First-principles data

Ca3AlN3 (space group P4/mmm) by HSEsol -> compression modulus 84 GPa
ordered W$_{0.25}$Mo$_{0.75}$S$_{2}$ (space group P$\bar{6}$m2), +2.25% shear strain between [1-100] and [0001] by HLE17 -> calculated smallest direct gap 1.349 eV
γ′-AlPt$_{3}$, -2.25% uniaxial strain along [111] by LDA (VWN)+SOC -> mean density of states in a window of roughly ±0.2 eV centred on E$_{F}$ 0.634 states/eV per atom, average Fermi velocity 3.583 10⁵ m/s
BiCs$_{4}$N$_{4}$Sb$_{3}$ (space group Cm) by PBEsol -> E$_{form}$ -0.3 eV per atom